## protonolysis reaction SiHBr3(g) + H2(g) → SiH2Br2(g) + HBr(g)
transition-state theory with Eckart tunneling on ωB97M-V//ωB97X-D3(BJ) results
remark: this method missed its lab check on rates
log10 of the high-pressure-limit rate constant (cm³ molecule⁻¹ s⁻¹) at 100 °C: -43.4
log10 of the high-pressure-limit rate constant (cm³ molecule⁻¹ s⁻¹) at 200 °C: -36.6
log10 of the high-pressure-limit rate constant (cm³ molecule⁻¹ s⁻¹) at 300 °C: -32.2
log10 of the high-pressure-limit rate constant (cm³ molecule⁻¹ s⁻¹) at 400 °C: -29.1

## protonolysis reaction GeH4(g) + H2O2(g) → GeH3OOH(g) + H2(g)
transition-state theory with Eckart tunneling on PW6B95-D3(BJ)//ωB97X-D3(BJ) results
remark: the same calculation in ωB97M-V missed its lab check on rates
log10 of the high-pressure-limit rate constant (cm³ molecule⁻¹ s⁻¹) at 100 °C: -36.6
log10 of the high-pressure-limit rate constant (cm³ molecule⁻¹ s⁻¹) at 200 °C: -31.6
log10 of the high-pressure-limit rate constant (cm³ molecule⁻¹ s⁻¹) at 300 °C: -28.2
log10 of the high-pressure-limit rate constant (cm³ molecule⁻¹ s⁻¹) at 400 °C: -25.8

## the gas-phase insertion SiCl(CH3)3 + SiF2 → CH3Si(CH3)2SiClF2
transition-state theory with Eckart tunneling on ωB97M-V//ωB97X-D3(BJ) results
remark: this method missed its lab check on rates; may be far slower at low pressure
log10 of the high-pressure-limit rate constant (cm³ molecule⁻¹ s⁻¹) at 100 °C: -25.4
log10 of the high-pressure-limit rate constant (cm³ molecule⁻¹ s⁻¹) at 200 °C: -23.2
log10 of the high-pressure-limit rate constant (cm³ molecule⁻¹ s⁻¹) at 300 °C: -21.7
log10 of the high-pressure-limit rate constant (cm³ molecule⁻¹ s⁻¹) at 400 °C: -20.7

## gas-phase protolysis PtH2(MeCp)(CH3) + H2 → PtH3(MeCp) + CH4
transition-state theory with Eckart tunneling on PW6B95-D3(BJ)//ωB97X-D3(BJ) results
remark: the same calculation in ωB97M-V missed its lab check on rates; part of the path wasn't followed, so the barrier may be higher
log10 of the high-pressure-limit rate constant (cm³ molecule⁻¹ s⁻¹) at 100 °C: -38.7
log10 of the high-pressure-limit rate constant (cm³ molecule⁻¹ s⁻¹) at 200 °C: -33.0
log10 of the high-pressure-limit rate constant (cm³ molecule⁻¹ s⁻¹) at 300 °C: -29.2
log10 of the high-pressure-limit rate constant (cm³ molecule⁻¹ s⁻¹) at 400 °C: -26.6

## protonolysis reaction GeH2Cl2(g) + H2(g) → GeH3Cl(g) + HCl(g)
transition-state theory with Eckart tunneling on r²SCAN-D4//ωB97X-D3(BJ) results
remark: the same calculation in ωB97M-V missed its lab check on rates
log10 of the high-pressure-limit rate constant (cm³ molecule⁻¹ s⁻¹) at 100 °C: -38.5
log10 of the high-pressure-limit rate constant (cm³ molecule⁻¹ s⁻¹) at 200 °C: -32.8
log10 of the high-pressure-limit rate constant (cm³ molecule⁻¹ s⁻¹) at 300 °C: -29.1
log10 of the high-pressure-limit rate constant (cm³ molecule⁻¹ s⁻¹) at 400 °C: -26.5

## the gas-phase protolysis GeH4 + HN(CH3)2 → GeH3N(CH3)2 + H2
transition-state theory with Eckart tunneling on PBE0-D3(BJ)//ωB97X-D3(BJ) results
remark: the same calculation in ωB97M-V missed its lab check on rates
log10 of the high-pressure-limit rate constant (cm³ molecule⁻¹ s⁻¹) at 100 °C: -36.5
log10 of the high-pressure-limit rate constant (cm³ molecule⁻¹ s⁻¹) at 200 °C: -31.6
log10 of the high-pressure-limit rate constant (cm³ molecule⁻¹ s⁻¹) at 300 °C: -28.4
log10 of the high-pressure-limit rate constant (cm³ molecule⁻¹ s⁻¹) at 400 °C: -26.0

## In(CH3)3 + (CH3)3CNH2 → In((CH3)3CNH)(CH3)2 + CH4 (protonolysis, gas phase)
transition-state theory with Eckart tunneling on PBE0-D3(BJ)//ωB97X-D3(BJ) results
remark: the same calculation in ωB97M-V missed its lab check on rates
log10 of the high-pressure-limit rate constant (cm³ molecule⁻¹ s⁻¹) at 100 °C: -22.9
log10 of the high-pressure-limit rate constant (cm³ molecule⁻¹ s⁻¹) at 200 °C: -21.5
log10 of the high-pressure-limit rate constant (cm³ molecule⁻¹ s⁻¹) at 300 °C: -20.5
log10 of the high-pressure-limit rate constant (cm³ molecule⁻¹ s⁻¹) at 400 °C: -19.7

## bimolecular gas-phase exchange MoHF5 + SiH4 → MoH2F4 + SiH3F
transition-state theory with Eckart tunneling on CCSD(T)//ωB97X-D3(BJ) results
remark: not checked against measurements; a lower saddle may exist; its basis overbinds saddles with such heavy atoms, so the barrier is probably too low
log10 of the high-pressure-limit rate constant (cm³ molecule⁻¹ s⁻¹) at 100 °C: -21.5
log10 of the high-pressure-limit rate constant (cm³ molecule⁻¹ s⁻¹) at 200 °C: -19.8
log10 of the high-pressure-limit rate constant (cm³ molecule⁻¹ s⁻¹) at 300 °C: -18.6
log10 of the high-pressure-limit rate constant (cm³ molecule⁻¹ s⁻¹) at 400 °C: -17.7

## gas-phase addition reaction of MoO2Cl2 with HF giving MoO(OH)Cl2F
transition-state theory with Eckart tunneling on r²SCAN-D4//ωB97X-D3(BJ) results
remark: not checked against measurements; may be far slower at low pressure
log10 of the high-pressure-limit rate constant (cm³ molecule⁻¹ s⁻¹) at 100 °C: -19.0
log10 of the high-pressure-limit rate constant (cm³ molecule⁻¹ s⁻¹) at 200 °C: -17.9
log10 of the high-pressure-limit rate constant (cm³ molecule⁻¹ s⁻¹) at 300 °C: -17.0
log10 of the high-pressure-limit rate constant (cm³ molecule⁻¹ s⁻¹) at 400 °C: -16.5

## the gas-phase ligand exchange TaH3Cp2 + Al(CH3)3 → TaH3(CH3)Cp + Al(CH3)2Cp
transition-state theory with Eckart tunneling on PBE0-D3(BJ)//ωB97X-D3(BJ) results
remark: not checked against measurements
log10 of the high-pressure-limit rate constant (cm³ molecule⁻¹ s⁻¹) at 100 °C: -37.2
log10 of the high-pressure-limit rate constant (cm³ molecule⁻¹ s⁻¹) at 200 °C: -32.6
log10 of the high-pressure-limit rate constant (cm³ molecule⁻¹ s⁻¹) at 300 °C: -29.6
log10 of the high-pressure-limit rate constant (cm³ molecule⁻¹ s⁻¹) at 400 °C: -27.5

## gas-phase silylation Co(Me-amd)2 + SiH4 → Co(Me-amd)(SiH3) + HMe-amd, HMe-amd: N,N'-dimethylacetamidine, Me-amd: N,N'-dimethylacetamidinate
transition-state theory with Eckart tunneling on r²SCAN-D4//ωB97X-D3(BJ) results
remark: not checked against measurements
log10 of the high-pressure-limit rate constant (cm³ molecule⁻¹ s⁻¹) at 100 °C: -22.5
log10 of the high-pressure-limit rate constant (cm³ molecule⁻¹ s⁻¹) at 200 °C: -19.1
log10 of the high-pressure-limit rate constant (cm³ molecule⁻¹ s⁻¹) at 300 °C: -17.6
log10 of the high-pressure-limit rate constant (cm³ molecule⁻¹ s⁻¹) at 400 °C: -16.7

## gas-phase addition reaction of CrO2Cl2 with SiH2Cl2 giving CrO(SiH2ClO)Cl3
transition-state theory with Eckart tunneling on PW6B95-D3(BJ)//ωB97X-D3(BJ) results
remark: not checked against measurements; part of the path wasn't followed, so the barrier may be higher; may be far slower at low pressure
log10 of the high-pressure-limit rate constant (cm³ molecule⁻¹ s⁻¹) at 100 °C: -30.3
log10 of the high-pressure-limit rate constant (cm³ molecule⁻¹ s⁻¹) at 200 °C: -27.0
log10 of the high-pressure-limit rate constant (cm³ molecule⁻¹ s⁻¹) at 300 °C: -24.9
log10 of the high-pressure-limit rate constant (cm³ molecule⁻¹ s⁻¹) at 400 °C: -23.4

## protonolysis reaction Ta(CH3O)I4(g) + CH3OH(g) → Ta(CH3O)2I3(g) + HI(g)
transition-state theory with Eckart tunneling on PW6B95-D3(BJ)//ωB97X-D3(BJ) results
remark: the same calculation in ωB97M-V missed its lab check on rates
log10 of the high-pressure-limit rate constant (cm³ molecule⁻¹ s⁻¹) at 100 °C: -14.3
log10 of the high-pressure-limit rate constant (cm³ molecule⁻¹ s⁻¹) at 200 °C: -14.5
log10 of the high-pressure-limit rate constant (cm³ molecule⁻¹ s⁻¹) at 300 °C: -14.5
log10 of the high-pressure-limit rate constant (cm³ molecule⁻¹ s⁻¹) at 400 °C: -14.5

## protonolysis reaction Ga(CH3)2(OH)(g) + H2O(g) → Ga(CH3)(OH)2(g) + CH4(g)
transition-state theory with Eckart tunneling on PBE0-D3(BJ)//ωB97X-D3(BJ) results
remark: the same calculation in ωB97M-V missed its lab check on rates
log10 of the high-pressure-limit rate constant (cm³ molecule⁻¹ s⁻¹) at 100 °C: -20.2
log10 of the high-pressure-limit rate constant (cm³ molecule⁻¹ s⁻¹) at 200 °C: -18.9
log10 of the high-pressure-limit rate constant (cm³ molecule⁻¹ s⁻¹) at 300 °C: -17.9
log10 of the high-pressure-limit rate constant (cm³ molecule⁻¹ s⁻¹) at 400 °C: -17.2

## gas-phase protolysis Ir(EtCp)(CO)2 + N2H4 → Ir(NH2NH)(CO)2 + EtCpH, EtCpH: 1-ethylcyclopentadiene
transition-state theory with Eckart tunneling on ωB97M-V//ωB97X-D3(BJ) results
remark: this method missed its lab check on rates
log10 of the high-pressure-limit rate constant (cm³ molecule⁻¹ s⁻¹) at 100 °C: -31.1
log10 of the high-pressure-limit rate constant (cm³ molecule⁻¹ s⁻¹) at 200 °C: -27.7
log10 of the high-pressure-limit rate constant (cm³ molecule⁻¹ s⁻¹) at 300 °C: -25.4
log10 of the high-pressure-limit rate constant (cm³ molecule⁻¹ s⁻¹) at 400 °C: -23.8

## protonolysis reaction Mo(NH2)Cl4(g) + NH3(g) → Mo(NH2)2Cl3(g) + HCl(g)
transition-state theory with Eckart tunneling on PW6B95-D3(BJ)//ωB97X-D3(BJ) results
remark: the same calculation in ωB97M-V missed its lab check on rates
log10 of the high-pressure-limit rate constant (cm³ molecule⁻¹ s⁻¹) at 100 °C: -18.8
log10 of the high-pressure-limit rate constant (cm³ molecule⁻¹ s⁻¹) at 200 °C: -17.7
log10 of the high-pressure-limit rate constant (cm³ molecule⁻¹ s⁻¹) at 300 °C: -17.0
log10 of the high-pressure-limit rate constant (cm³ molecule⁻¹ s⁻¹) at 400 °C: -16.4